First-principles data

formula, space group, case, theory, remark, result
"V single atom on pristine 1T-phase HfS₂ monolayer, free-standing", -, -, r2SCAN+rVV10, this method missed its lab check; may not be converged, "E_sheet + E_free atom − E_sheet+atom at the most stable site 3.31 eV; adsorption energy at the most stable site relative to bulk V, negative if more stable than the bulk 1.60 eV"
one Cd atom on free-standing pristine monolayer InSe, -, -, r2SCAN+rVV10, this method missed its lab check, "E_sheet + E_free atom − E_sheet+atom at the most stable site 0.19 eV; transition-state energy for penetration relative to the free atom 1.43 eV; adsorption energy at the most stable site relative to bulk Cd, negative if more stable than the bulk 1.13 eV; transition-state energy for passing through the sheet, relative to bulk Cd 2.76 eV"
"InSe monolayer, free-standing, with one top-side Se point vacancy and one Na atom", -, -, rev-vdW-DF2 on r2SCAN+rVV10 geometries, the same calculation in r2SCAN+rVV10 missed its lab check, "E_sheet + E_free atom − E_sheet+atom at the most stable site 1.86 eV; transition-state energy for penetration relative to the free atom 0.35 eV; ΔE_min (ref. adatom on pristine sheet) -0.52 eV; transition-state energy for passing through the sheet, relative to an adatom on the pristine sheet 1.70 eV"
one Cu atom on a substrate-free 1T-PtSe₂ single layer with an isolated Se vacancy in the upper atomic plane of Se, -, -, RPBE on r2SCAN+rVV10 geometries, the same calculation in r2SCAN+rVV10 missed its lab check, E_sheet + E_free atom − E_sheet+atom at the most stable site 2.52 eV; ΔE_min (ref. adatom on pristine sheet) -1.32 eV
Bi (single atom) / pristine free-standing graphene, -, -, rev-vdW-DF2 on r2SCAN+rVV10 geometries, the same calculation in r2SCAN+rVV10 missed its lab check, E_sheet + E_free atom − E_sheet+atom at the most stable site 0.18 eV; transition-state energy for penetration relative to the free atom 12.95 eV
one Cu adatom on free-standing graphene with an isolated C vacancy at a biaxial tensile strain of 2%, -, -, rev-vdW-DF2 on r2SCAN+rVV10 geometries, the same calculation in r2SCAN+rVV10 missed its lab check, "E_sheet + E_free atom − E_sheet+atom at the most stable site 4.10 eV; transition-state energy for penetration relative to the free atom -3.04 eV; ΔE_min (ref. adatom on pristine sheet) -3.66 eV; transition-state energy for passing through the sheet, relative to an adatom on the pristine sheet -2.59 eV"
one Ir atom on free-standing graphene with a divacancy, -, -, HSE06+rVV10 on r2SCAN+rVV10 geometries, the same calculation in r2SCAN+rVV10 missed its lab check, "E_sheet + E_free atom − E_sheet+atom at the most stable site 8.46 eV; transition-state energy for penetration relative to the free atom -7.76 eV; ΔE_min (ref. adatom on pristine sheet) -7.29 eV; transition-state energy for passing through the sheet, relative to an adatom on the pristine sheet -6.59 eV"
lone Y atom on a substrate-free h-BN monolayer with a four-atom hole left by taking out one N and its three nearest neighbours, -, -, RPBE on r2SCAN+rVV10 geometries, the same calculation in r2SCAN+rVV10 missed its lab check, "E_sheet + E_free atom − E_sheet+atom at the most stable site 11.03 eV; transition-state energy for penetration relative to the free atom -11.05 eV; ΔE_min (ref. adatom on pristine sheet) -11.08 eV; transition-state energy for passing through the sheet, relative to an adatom on the pristine sheet -11.11 eV"
"Au adatom on a free-standing 1T-SnS₂ monolayer with a nearest-neighbour S divacancy across the layer, one vacancy in the top and one in the bottom face", -, -, RPBE on r2SCAN+rVV10 geometries, the same calculation in r2SCAN+rVV10 missed its lab check, "E_sheet + E_free atom − E_sheet+atom at the most stable site 1.78 eV; transition-state energy for penetration relative to the free atom -0.84 eV; ΔE_min (ref. adatom on pristine sheet) -0.91 eV; transition-state energy for passing through the sheet, relative to an adatom on the pristine sheet 0.03 eV"
one Sb atom on free-standing monolayer 1H-WS2 with two neighbouring empty S columns, -, -, HSE06+rVV10 on r2SCAN+rVV10 geometries, the same calculation in r2SCAN+rVV10 missed its lab check, "E_sheet + E_free atom − E_sheet+atom at the most stable site 3.58 eV; transition-state energy for penetration relative to the free atom -0.17 eV; ΔE_min (ref. adatom on pristine sheet) -3.30 eV; transition-state energy for passing through the sheet, relative to an adatom on the pristine sheet 0.11 eV"
one K atom on free-standing monolayer 1T-PtSe2 with one Pt vacancy, -, -, HSE06+rVV10 on r2SCAN+rVV10 geometries, the same calculation in r2SCAN+rVV10 missed its lab check; a much deeper state that heals the lattice may be missing, E_sheet + E_free atom − E_sheet+atom at the most stable site 2.97 eV; ΔE_min (ref. adatom on pristine sheet) -1.04 eV
Cu, #225, "interstitial-substitutional C-Cl pair (Cl on the Cu site), supercell, N_sites = 108", RPBE on rescaled r2SCAN geometries, not checked against measurements, binding energy Eb in the most energetically favorable arrangement identified (positive values indicate attraction) 0.183 eV